Computed values

We ran DFT (r2SCAN) on YCo4Al8 [I4/mmm] and found that its real part of the dielectric function at 633 nm is 1.1 and its imaginary relative permittivity (2nk) at 633 nm is 15.
When KVO2(SO4) [P212121] is calculated with DFT (r2SCAN), the absolute value of eQV_zz/h at the vanadium nucleus is 5.17 MHz, the highest nuclear quadrupole resonance frequency of vanadium is 1.09 MHz, the electric field gradient V_zz at S is 3.23 ×10²¹ V/m², the asymmetry parameter η of the S EFG tensor is 0.99, the absolute value of eQV_zz/h at the sulfur nucleus is 5.41 MHz and the highest nuclear quadrupole resonance frequency of sulfur is 3.12 MHz.